Computed values

Calculations on Sr2BrClI2 in Cm with rVV10 (remark: doubtful: the cell and its end members may not have kept one structure) yield an E$_{mix}$ (ref. SrBrI and SrClI, both C2/m) of 18.94 meV atom⁻¹.